Compound; Space group; Case; experiment; Theory; Remark; Surface energy [J/m²]
RuB₂; Pmmn; (1 0 0) facet, 5.7 Å thick film; -; PET-OMat-S (machine-learned potential); -; 2.34
alpha-quartz SiO₂; P3₁21; (0001) facet, 9.2 Å thick film; SiO2 (quartz, P3121): mean surface energy = 0.78 J/m² (powder); DFT-PBEsol; -; 2.34
β-Si₃N₄; P6₃/m; (0001) facet, 5.9 Å thick film; Si3N4 (phase not stated): mean surface energy = 1.8 J/m² (clean powder); DFT-r2SCAN; -; 2.93
wurtzite AlAs; P63mc; (10-10) surface, 13.9 Å film; -; WC; doubtful: it includes the strain energy of another functional's geometry; 0.71
WTiIr2O8; Immm; (001) surface, 9.8 Å film; -; DFT-PBEsol; -; 0.97
InGa2Al2As5; R3m; (11-20) surface, 4.1 Å film; -; DFT-PBEsol; -; 0.56
WMo3N2; Imm2; (100) surface, 6.3 Å film; -; DFT-PBEsol; -; 2.37
In2AlSb3; P3m1; (11-20) surface, 6.8 Å film; -; DFT-r2SCAN; -; 0.51
ZnGaInO₄; R3m; (112̄0) facet, 5.0 Å thick film; -; PET-OMat-S (machine-learned potential); doubtful: the cells may differ in a second way, such as a distortion that only some of them made, so their differences needn't come from the stated change; 1.08
TiZrO₄; P2₁; (0 0 1) facet, 15.4 Å thick film; -; DFT-PBE; -; 2.09
GaAl4P5; R3m; (11-20) surface, 5.8 Å film; -; PET-OMAD-S (machine-learned potential); -; 1.04
InCuSSe; Cc; (0 1 0) facet, 8.1 Å thick film; -; MACE-MPA-0+D3(BJ) (machine-learned potential); -; 0.60
CdSiAs₂; R3m; (112̄0) facet, 8.3 Å thick film; -; PET-OMat-S (machine-learned potential); -; 0.21
Y₂CO; R3̄m; (101̄0) facet, 4.0 Å thick film; -; DFT-PBEsol; -; 1.81
NbP; P6̄m2; (112̄0) facet, 8.2 Å thick film; -; DFT (LDA); doubtful: it includes the strain energy of another functional's geometry; 2.72
AlGa₃As₄; Cm; (0 1 0) facet, 10.2 Å thick film; -; DFT-PBE; -; 0.61
In4AlN2Sb3; R3m; (11-20) surface, 8.3 Å film; -; PET-MAD-S 1.6 (machine-learned potential); -; 0.19
Ti₂ZrN₃; Immm; (0 1 0) facet, 4.4 Å thick film; -; DFT-r2SCAN; doubtful: it includes the strain energy of another functional's geometry; 1.44
Pd₂GeSi; Pmn2₁; (1 0 0) facet, 6.9 Å thick film; -; DFT-PBE; doubtful: it includes the strain energy of another functional's geometry; 1.21
Pb₂Rh; I4/mcm; (1 0 1) facet, 6.6 Å thick film; -; DFT-PBEsol; -; 0.73
Ni₃Cr; P6̄m2; (112̄0) facet, 3.7 Å thick film; -; MEAM (force field); -; 1.98
Bi₂Ca; Cmcm; (0 0 1) facet, 4.5 Å thick film; -; DFT-PBEsol; -; 0.57
SnTiO₄; I4̄m2; (1 0 0) facet, 3.8 Å thick film; -; SevenNet-0 (machine-learned potential); -; 0.54
BiSb₃; R3m; (112̄0) facet, 6.6 Å thick film; -; PET-MAD-S 1.6 (machine-learned potential); -; 0.49